Computed values

We ran GGA-PBEsol on the (110) surface plane of Pb6S5Te (P2/m, monoclinic) (7.3 Å film) and found that its calculated energy band gap is 0.98 eV.

When the (001) surface plane of Gd2ZrO5 (Cmcm, orthorhombic) (10.9 Å film) is calculated with GGA-PBEsol, the calculated energy band gap is 2.66 eV.

We ran GGA-PBEsol on the (11-20) surface plane of Ti3NiS6 (R-3, rhombohedral) (8.6 Å film) and found that its calculated energy band gap is 0.00 eV. Experiment gives bulk Ni0.3333TiS2 (alloy) a band gap of 0 eV (a metal, no gap).

When the (11-20) surface of Ge4S2SeTe (R3m) (5.9 Å film) is calculated with HSE, the calculated energy band gap is 1.29 eV.

When the (100) surface plane of Cs3AuGe4 (Pmmn, orthorhombic) (14.2 Å film) is calculated with HISS, the calculated energy band gap is 1.00 eV.

We ran BEEF-vdW on the (110) surface plane of AuSn4 (I4_1/a, tetragonal) (4.4 Å film) and found that its calculated energy band gap is 0.00 eV.

We ran N12 on the (010) surface plane of Cu2CdGeSeTe3 (Cm, monoclinic) (4.3 Å film) and found that its calculated energy band gap is 1.14 eV.

When the (001) surface plane of YCo4Sn2Ge4 (I-42m, tetragonal) (12.5 Å film) is calculated with BEEF-vdW, the calculated energy band gap is 0.00 eV.

We ran HSE12s on a (111)-oriented slab of La6CSb2 (about 12 Å thick (on the ordered crystal's own axes), with Gd for the outermost La) and found that its calculated energy band gap is 0.00 eV.

When the (010) surface plane of Sc3GaAlN5 (Imm2, orthorhombic) (4.4 Å film) is calculated with r2SCAN+D3(BJ)-ATM, the calculated energy band gap is 1.57 eV.

When Ga4SbAs3 (Amm2, orthorhombic) is calculated with r²SCAN, the calculated energy band gap is 0.42 eV. When GaAs0.75Sb0.25 (alloy, F-43m) is measured, the band gap is 1.08 eV (film, 300 K, photoemission).

When PbGeTeO6 (P312, trigonal) is calculated with DFT-LDA, the calculated energy band gap is 2.24 eV.

We ran GGA-PBEsol on the (100) surface of stannite Cu2CdGeSe4 (I-42m) (11.5 Å film) and found that its calculated energy band gap is 0.76 eV. Measurements on bulk Cu2CdGeSe4 (α, stannite type, I-42m) find a band gap of 1.29 eV.

When the (001) surface plane of Pt2Ni8Ga (C2/m, monoclinic) (10.9 Å film) is calculated with HSE, the calculated energy band gap is 0.00 eV.

We ran GGA-PBEsol on the (110) surface plane of ZnO (I4/m, tetragonal) (5.8 Å film) and found that its calculated energy band gap is 1.67 eV. Experiment gives bulk ZnO (P63mc) a band gap of 3.4 eV (0 K).

We ran HISS on Pt2Sn3 (R-3c) and found that its calculated energy band gap is 0.00 eV.